DFT results

At the HSE06 level, Hf3NbN4 (space group Pmm2) shows a computed band gap of 0.00 eV.

According to optB88-vdW, NbV2SiC4 (space group P3m1) has a density of states within about 0.2 eV of the Fermi level of 0.622 states/eV per atom.